Calculated properties

CsGaBr$_3$ [C2/m]
functional: DD-r2SCANH
calculated band gap: 5.66 eV